| compound | symmetry | case | theory | remark | result |
|---|---|---|---|---|---|
| CdLa2Rh2 | P4/mbm | r2SCAN structure | PBEsol + Boltzmann transport with a constant relaxation time | the same calculation in r2SCAN missed its lab check on Hall coefficients for a constant mean free path | low-field ordinary Hall constant at 295 K for a field applied along the a direction (positive if hole-like) -6.00 ×10⁻¹⁰ m³/C; weak-field ordinary Hall constant at 295 K for a c-axis field (positive if hole-like) -12.4 ×10⁻¹⁰ m³/C; directional mean of the ordinary Hall coefficient for ωcτ ≪ 1 at 295 K (RH < 0 for electrons) -8.13 ×10⁻¹⁰ m³/C |
| gaseous GaH2(OiPr) | - | name: dihydrido(isopropoxo)gallium | ωB97M-V without VV10//ωB97X-D3(BJ) | - | magnitude of the dipole moment 1.09 D |
| clean (0001) surface of ruthenium | - | isopropoxodimethylaluminium adsorbed, 1.01 nm² cell, gas at 10 Pa | transition-state theory on r²SCAN+rVV10 | - | log10 θ_mol,eq (fractional, non-reactive) at 250 °C 0.0 |
| Si-O bond breaking by NH3(aq) in SiO2 modeled as a Si(OH)2F-OSi(OH)3 cluster | - | 3 further explicit waters, etchant at 1 mol/L, associative path | LC-ωPBE-D3(BJ)/SMD//B3LYP-D4 | this method missed its lab check | maximum Gibbs energy rise from the reactants or any minimum to a later transition state at 25 °C 82.7 kJ/mol; log10 of the pseudo-first-order Eyring rate constant per bond in s⁻¹ at 25 °C and 1 mol/L etchant -1.7 |
| amorphous Al2O3 with 5.4 HF nm⁻² adsorbed on the clean surface | - | 1.11 nm² cell | r²SCAN+rVV10 | a rebuilt layer, which a real surface needn't reach; one patch of a glass that a learned potential made; the slab may be too thin | valence band edge of the top half of the slab, referenced to the vacuum level -6.47 eV; LUMO level of the upper half of the slab relative to vacuum -2.04 eV |
| single Co atom on suspended single-layer 1H-WSe2 with one V_Se in the top face | - | where it lands from above, in a periodic sheet of 80 atoms | r²SCAN+rVV10 | - | absolute HOMO level on the vacuum scale, atom side -4.93 eV; lowest unoccupied level relative to vacuum on the atom side -4.01 eV |
| two-atom system of uncharged C and Cd in free space | - | lowest electronic state found, head-on collision, by centre-of-mass energy | scalar-relativistic r²SCAN | not checked against measurements | internuclear separation at closest approach for E = 1 eV 1.650 Å; internuclear separation at closest approach for E = 3 eV 1.531 Å; internuclear separation at closest approach for E = 10 eV 1.325 Å; internuclear separation at closest approach for E = 30 eV 1.090 Å; internuclear separation at closest approach for E = 100 eV 0.830 Å; internuclear separation at closest approach for E = 300 eV 0.625 Å |
| reaction TiCp2* → Ti(Cp)* + (Cp)* on Si-terminated C54-TiSi2(111) | - | - | optB88-vdW//rev-vdW-DF2 | this method puts whole depositions too far uphill; the surface itself rearranges | reaction energy E_rxn, non-interacting separate adsorbates -0.81 eV |
| gaseous AsH2(SiH3) | - | name: (silyl)arsine | CCSD(T)//ωB97X-D3(BJ) | not checked against measurements; the ion is at best metastable | AEA -0.45 eV; VDE (anion) 0.70 eV |
| AlSc | Pm-3m | 0.2 at.% excess Sc | PBEsol + transition-state theory with r²SCAN vibrations | the same calculation in r2SCAN missed its lab check on diffusion in compounds; a lower path may exist | activation energy for net-transport (not tracer) diffusion of Sc at 300 °C 2.54 eV; lg D of Sc at 100 °C, mass-transport diffusivity rather than tracer diffusivity, D in cm² s⁻¹ -35.5; lg D of Sc at 300 °C, mass-transport diffusivity rather than tracer diffusivity, D in cm² s⁻¹ -24.3; lg D of Sc at 400 °C, mass-transport diffusivity rather than tracer diffusivity, D in cm² s⁻¹ -20.8 |
| quartz (silicon dioxide) | P3221 | C–Cu complex (C_O–Cu_i), charge 0, spin 1/2, about C1 symmetry, nucleus: C with 2 Si at 1.76 Å and 1 Cu at 1.82 Å, part of the defect and with the most spin | DFT-HSE06 | - | isotropic ¹³C hyperfine coupling constant 68.6 MHz; axial component b of the carbon-13 hyperfine tensor (A∥ = a + 2b) 59.8 MHz; spin-up minus spin-down electron count in the atom's Voronoi cell 0.715 electrons; spin-up minus spin-down s occupation in the atom's PAW sphere 0.021 electrons; integrated p spin density inside the atomic PAW sphere 0.333 electrons |
| GeRh3Y2 | R-3m | (11-20) top surface, current in that plane and perpendicular to [1-10-1], single crystal with fully diffuse surfaces | r²SCAN + a Boltzmann size-effect model | not checked against measurements; its bulk resistivity comes from a calculation that missed its lab check | 295 K resistivity of a 5 nm-thick film 41.6 μΩ cm; 295 K resistivity of a 10 nm-thick film 36.1 μΩ cm; 295 K resistivity of a 20 nm-thick film 33.2 μΩ cm |
| additional lithium atom in the amorphous TiN matrix | - | relaxed from the largest voids, mean over sites | DFT-r2SCAN | this method missed its lab check; a learned potential made the glass; other atoms move most in some hops; the glass settled further at some sites; some hops end in hardly any well; single hops understate the barrier to diffusion | lowest single-hop migration barrier 1.07 eV; solution energy at the saddle point of the lowest-barrier hop, relative to bulk Li 0.56 eV |
| vacuum-separated ZrO2 (112) slab containing 8 cation planes and constructed from the tetragonal structure (space group P42/nmc) | - | indexed on a 3.6 × 3.6 × 5.2 Å cell, at -3% biaxial strain, bare | PBEsol on r²SCAN+rVV10 geometries | not checked against measurements | E_bulk(parent crystal, same strain) − E_bulk(monoclinic P21/c, unstrained) 127.3 meV per cation |
| carbon-depositing step CCHCHCC* → CHCHCC* + C* on mixed aluminum/cobalt-terminated CoAl(110) | - | - | RPBE//rev-vdW-DF2 | not checked against measurements | reaction energy E_rxn, non-interacting separate adsorbates 0.86 eV |
| Ga-Zn-O in the amorphous phase (Ga:Zn at. ratio 1:1) | - | O atom (neighbours Zn at 1.82 Å (which has 3 O), Zn at 1.86 Å (4 O), Zn at 1.97 Å (4 O); 3.28 Å from the defect) at an O vacancy (charge 0; the missing O was bonded to 2 Ga and 2 Zn; nearest metals Ga at 1.4 Å, Ga at 1.6 Å, Zn at 2.3 Å, Zn at 2.8 Å and Zn at 2.9 Å) | DFT-r2SCAN | not checked against measurements; a learned potential made the glass; with the core hole its sign may differ | ΔEB(O 1s, initial state) with respect to the pristine-film O average -0.84 eV; change in the atom's initial-state O 1s binding energy on introducing the defect 0.23 eV |
| clean a-InGaZnO4 slab | - | C atom (in C4H10Al; bonded to 3 H and C; C-C 1.54 Å) of reacted AlEt3 (split into C4H10Al (on O) and C2H5 (on Ga)), coverage 0.86 per nm² | r²SCAN ΔSCF on r²SCAN+rVV10 geometries | not checked against measurements; one small patch, and a learned potential made the glass; other products may be lower | C 1s XPS chemical shift vs. C bonded to 3 H and one C in gaseous triethylaluminium -0.10 eV; initial-state part of the C 1s shift (relative to C bonded to 3 H and C in gaseous AlEt3) 1.16 eV; final-state (screening) part of the C 1s shift (relative to C bonded to 3 H and C in gaseous AlEt3) -1.26 eV |
| two-atom system of uncharged Kr and Rb in free space | - | lowest electronic state found, relative to the separate atoms | scalar-relativistic Hartree-Fock | not checked against measurements | interatomic potential energy U(r) at r = 3.5 Å 0.168 eV; interatomic potential energy U(r) at r = 3.75 Å 0.116 eV |
| CH3Cl adsorbed on Al-terminated γ-TiAl(110) | - | - | detailed balance with unit sticking on r²SCAN+rVV10//rev-vdW-DF2 | the same calculation in rev-vdW-DF2 missed its lab check on binding energies; the slab's lower magnetic state isn't used | log₁₀ of the desorption rate coefficient in s⁻¹ at 200 °C 11.2; log₁₀ of the desorption rate coefficient in s⁻¹ at 300 °C 11.7; log₁₀ of the desorption rate coefficient in s⁻¹ at 400 °C 12.0 |
| the reaction Me-amd* + HI* → HMe-amd* + I* on Ni(111) | - | HMe-amd: N,N'-dimethylacetamidine, Me-amd: N,N'-dimethylacetamidinate | optB88-vdW//rev-vdW-DF2 | the same calculation in rev-vdW-DF2 missed its lab check | energy barrier measured from the isolated adsorbed reactants 0.08 eV |
| AlCl3/β-Mo2N(001) (clean surface) | - | coverage 0.69 per nm², intact | rev-vdW-DF2 | the same calculation in r2SCAN+rVV10 missed its lab check; counts from the monomer, though the vapour can be largely dimers; the surface is metastable, as it has a lower form | E_slab+ads − E_slab − E_ads,free -2.97 eV |
| HfN | Fm-3m | Ni on Hf's site | PBEsol on r²SCAN geometries | not checked against measurements | dissolution energy of Ni with elemental bulk Ni and Hf as reference states 3.37 eV |
| Hf0.5Zr0.5O2 in space group Pca2₁ (No. 29) | - | (111) film at -1% biaxial strain, one quasi-random Hf16Zr16O64 cell, uniform polarization reversal with the polar and spacer layers swapping roles | r²SCAN+rVV10 | this method missed its lab check; real films switch at far lower fields | intrinsic coercive field from max. dE/dP along the path, forward switching 14.2 MV/cm; ideal coercive field from the steepest point of the switching energy profile, backward 13.9 MV/cm |
| perovskite CaHfO3 | - | (001) film at 0% biaxial strain, space group P21/m, pseudocubic axes a ≤ b | DFT (LDA) | the same calculation in PBEsol on the r2SCAN+rVV10 structure missed its lab check; functionals give different space groups | ε∞ along a 4.49; bb component of the electronic dielectric tensor 4.42; cc component of the high-frequency dielectric tensor ε∞ 4.50 |